{"formula": "O-vacancy center near the dielectric/semiconductor interface of HfO2/SiO2/s-Si0.75Ge0.25(001) (strained to Si)", "case": "2.6 Å into the amorphous SiO2 from interface 1, the upper (001) face of Si0.75Ge0.25 against SiO2, total charge 0, reaction: among the atoms of Si-Si + HF, a step that breaks F-H and forms Hf-O, O-Hf, Si-H and Si-F", "xc": "RPBE", "remark": "one path at one site in one model; not checked against measurements", "energy of the final state relative to the neutral site alone and HF in the gas [eV]": -2.61}